Q: What does r²SCAN+rVV10 give for Ag3NaCl6 (Cmmm)?
A: The width of the hyperbolic region is 0.56 eV and the average imaginary part of the interband relative permittivity (800–2500 nm) is 8.0.

Q: What does r²SCAN+rVV10 give for UFeTlSe3 (Cmcm)?
A: The DOS at the Fermi level (SOC included) is 0.51 per eV per atom.

Q: What does r²SCAN give for CaCu2Ge2 (P4/nmm)?
A: The lightness in the CIE L*a*b* color space is 80, the CIELAB a* (+ red, − green) is 4, the yellowness (b*) is 28 and the colour coordinate C* (CIELAB) is 29.

Q: What does r²SCAN+rVV10 give for BaSr2As2 (P-3m1)?
A: The n-type DOS effective mass is 1.6 m0, the effective DOS N_c (T = 300 K) is 4.9e+19 cm⁻³, the energy distance from the lowest conduction band to the next is 1.16 eV, the hole effective mass is 1.7 m0, the m*_DOS,h is 7.8 m0 and the N_v at room temperature is 5.5e+20 cm⁻³.

Q: What does r²SCAN give for Pd2Y7Se2 (Imm2)?
A: The elastic modulus c44 is 23.4 GPa, the elastic modulus c55 is 38.0 GPa and the elastic modulus c66 is 40.8 GPa.

Task: estimate the r²SCAN result for AmTiSbO6 (P312).
Answer: V_zz at the Ti nucleus 1.57 ×10²¹ V/m², quadrupole asymmetry parameter for titanium 0.07, magnitude of the Ti quadrupole coupling constant 9.39 MHz, highest Ti NQR frequency 2.01 MHz, V_zz at the Sb nucleus 2.24 ×10²¹ V/m² and quadrupole asymmetry parameter for antimony 0.06

Task: estimate the r²SCAN result for AlCoMn2 (F-43m).
Answer: modulus of rigidity (G) 93.3 GPa, Young's modulus 216 GPa, negative ratio of transverse to axial strain 0.16, mass density 6.54 g/cc, inverse volume compressibility 106 GPa and universal anisotropy index A^U 1.7

Q: What does r²SCAN give for RuFe8Mo3 (P3m1)?
A: The magnetization is 1.63 T and the spin polarization at the Fermi level is -40 %.

Q: What does r²SCAN give for Al3NiMg (P2_1/m)?
A: The Re ε_r at 633 nm wavelength is -7.1 and the imaginary part of the dielectric constant at a wavelength of 633 nm is 27.

Task: estimate the r²SCAN result for AlNi3B (P6_3/mmc).
Answer: ρλ product along the least favorable axis 11.2 ×10⁻¹⁶ Ω m²

Q: What does r²SCAN give for AlY2Si2 (Immm)?
A: The volume-normalized absorption cross section of a small nanosphere in water (400–700 nm) is 13 μm²/μm³ and the volume-normalized absorption cross section of a small nanosphere in water (700–1350 nm) is 4.7 μm²/μm³.

Q: What does r²SCAN give for SrGaGe (P63/mmc)?
A: The average imaginary part of the interband relative permittivity (800–2500 nm) is 14.

Q: What does r²SCAN give for SnAgZr (P6_3mc)?
A: The volume-normalized absorption cross section of a small nanosphere in water (400–700 nm) is 13 μm²/μm³ and the volume-normalized absorption cross section of a small nanosphere in water (700–1350 nm) is 4.9 μm²/μm³.

Q: What does r²SCAN+rVV10 give for La5NiTe2 (Pbam)?
A: The magnetization is 0.085 T and the spin polarization at the Fermi level is 23 %.

Q: What does r²SCAN+rVV10 shifted to the HSE06 gap give for BiCaKCl6 (P-31c)?
A: The direct absorption edge (α = 1 μm⁻¹) is 5.30 eV, the calculated absorption threshold measured from the band-gap energy is 0.09 eV, the direct absorption edge (α = 10 μm⁻¹) is 5.33 eV, the absorption coefficient at 589 nm from direct transitions is 0.00 per μm and the η_max of an ideal 0.5 μm thick solar cell (direct transitions only) is 0.0 %.

Task: estimate the r²SCAN result for Ta2ScSr3O9 (P-3m1).
Answer: ρλ product along the least favorable axis 26.6 ×10⁻¹⁶ Ω m²

Q: What does r²SCAN+rVV10 give for TcICl3 (Cc)?
A: The average net Bader charge per Tc atom is 1.49 e, the average net Bader charge per I atom is -0.10 e and the average net Bader charge per Cl atom is -0.46 e.

Task: estimate the r²SCAN result for CuPt2Nb (I4/mmm).
Answer: average QTAIM atomic volume of Nb 12.1 Å^3, average QTAIM atomic volume of Pt 18.0 Å^3 and average QTAIM atomic volume of Cu 11.2 Å^3

Q: What does r²SCAN give for PtIrKGe2 (I-4m2)?
A: The bandgap calculated with spin–orbit coupling (SOC) is 0.00 eV.

Task: estimate the r²SCAN result for BaGe2F6 (C2/c).
Answer: number of electrons in occupied 2p states per F atom 5.7 and normalized first moment of the occupied F 2p projected density of states about the VBM -3.91 eV

Q: What does r²SCAN give for Ga8Mn4Y (I4/mmm)?
A: The number of electrons in occupied 4p states per Ga atom is 2.3 and the gallium 4p band centre (filled states only, Fermi level at zero) is -3.95 eV.

Task: estimate the r²SCAN result for SnZrSc2C (P4/mmm).
Answer: volume-normalized absorption cross section of a small nanosphere in water (400–700 nm) 12 μm²/μm³ and volume-normalized absorption cross section of a small nanosphere in water (700–1350 nm) 4.4 μm²/μm³

Task: estimate the r²SCAN result for Y6Mg5In (Cmmm).
Answer: V_zz at the In nucleus -1.12 ×10²¹ V/m², quadrupole asymmetry parameter for indium 0.33, magnitude of the In quadrupole coupling constant 20.8 MHz and highest In NQR frequency 3.44 MHz

Q: What does r²SCAN give for Ni2YSi (Pnma)?
A: The V_zz at the Si nucleus is 1.56 ×10²¹ V/m² and the quadrupole asymmetry parameter for silicon is 0.82.